[optB86b-vdW on r²SCAN geometries] NbB2 [P6/mmm], Ru on Nb's site (remark: not checked against measurements): dissolution energy of Ru with elemental bulk Ru and Nb as reference states = 2.48 eV
[r2SCAN meta-GGA] hexagonal tantalum disilicide [P6222, hexagonal], Ru atom occupying a Ta lattice site (Ru_Ta), element-rich limits at μi = μi(pure element) or where a vacancy formation energy reaches zero, other compounds neglected (remark: not checked against measurements): Ru impurity formation energy in the Ta-rich limit, referenced to bulk Ru = 0.77 eV, Ru impurity formation energy in the Si-rich limit, referenced to bulk Ru = -0.61 eV
[DD-PBE0 on r²SCAN geometries] interstitial Sr impurity in hydrogenated silicon nitride dielectric (amorphous SiN:H, [H] = 20 at.%), q = +2 e, Fermi level in mid-gap, arithmetic mean over the global-minimum sites of the cells (remark: not checked against measurements; the glass is a bond-switching model; the guest binds to a flaw of the glass in some cells): insertion energy relative to an isolated Sr atom = -3.44 eV
[r²SCAN on r²SCAN+rVV10 geometries] amorphous SiO2 (OH/Si = 1/6, modeled as Si36O75H6), one Ar atom, site of lowest insertion energy in one supercell, nearest atom of the unperturbed glass 3.01 Å from its center, tightest contact Ar–O 3.11 Å (remark: not checked against measurements; the glass is a bond-switching model): solution energy E_sol (gas-phase reference, negative = bound) = -0.03 eV
[PBE0-D3(BJ) on r²SCAN+rVV10 geometries] Si4O5N2 glass, one Cl2 molecule, site of lowest insertion energy in one supercell, nearest atom of the unperturbed glass 3.03 Å from its center, tightest contact Cl–O 2.96 Å (remark: not checked against measurements; a learned potential made the glass; for the intact gas, which may also react with the glass): solution energy E_sol (gas-phase reference, negative = bound) = -0.48 eV
[r²SCAN on r²SCAN+rVV10 geometries] borophosphosilicate glass with three B and two P to 14 Si (modelled as Si28B6P4O75), one H2 molecule, at one cell's lowest site, centred 3.09 Å from the nearest atom of the undisturbed glass, closest contact H to O 2.74 Å (remark: not checked against measurements; the glass is a bond-switching model): solution energy E_sol (gas-phase reference, negative = bound) = -0.05 eV
[r2SCAN meta-GGA] WN [Pm-3m], Li on W's site (remark: not checked against measurements): dissolution energy of Li with elemental bulk Li and W as reference states = 1.56 eV
[PBEsol on rescaled r²SCAN geometries] PtAl2 [Fm-3m], interstitial F, most stable site, F next to 2 Al and 1 Pt, F taken from HF with release of H2 (remark: not checked against measurements; a lower, broken-up form of the interstitial isn't counted): dissolution energy neglecting zero-point vibrations = 1.33 eV, zero-point-corrected dissolution energy (zero-point term from r²SCAN) = 1.27 eV